First-principles data

compound & case & functional & remark & polarization switching barrier [meV per formula unit] & energy difference between the reversed and initial states at fixed dopant positions [meV per formula unit] & spontaneous polarisation along c, taken as half the switched charge [μC/cm²] \\
\hline
Hf$_{0.5}$Zr$_{0.5}$O$_{2}$:Y (Pca2₁, 6.25% cation-site substitution, 1.56% of O sites vacant for charge balance) & uniform switching through the tetragonal structure, (001) film, ε$_{biax}$ = -3%, one quasirandom Hf$_{15}$Zr$_{15}$Y$_{2}$O$_{63}$ cell & DFT (r2SCAN) & not checked against measurements & 49.2 & 19.6 & 55.8 \\